According to hybrid DFT (HSE06), the Si–O complex (Si_{Ga}–O_{i}) in IGZO (InGaZnO4) [P2/m] (Ga and Zn ordered in rows, charge 0, spin 1/2, about C1 symmetry, nucleus: Ga with 5 O at 1.83 to 2.16 Å, 3.46 Å from the atom with the most spin) (remark: this charge is never the stable one) has a quadrupole coupling eQVzz/h of ⁶⁹Ga of -28.1 MHz, a field-gradient asymmetry η of 0.87, a net spin on the atom (in its Voronoi cell) of -0.001 electrons, a net s spin on the atom (in its PAW sphere) of -0.003 electrons, a net p spin on the atom (in its PAW sphere) of -0.003 electrons and a net d spin on the atom (in its PAW sphere) of 0.005 electrons.
At the PBEsol on HSE06 geometries level, Ti in an interstitial position in hexagonal gallium nitride (charge +2, spin 1, about C3v symmetry, nucleus: Ga with 4 N at 1.94 to 1.98 Å, 3.79 Å from the atom with the most spin, mean of 3 alike) shows a quadrupole coupling eQVzz/h of ⁶⁹Ga of 8.82 MHz and a net spin on the atom (in its Voronoi cell) of 0.006 electrons.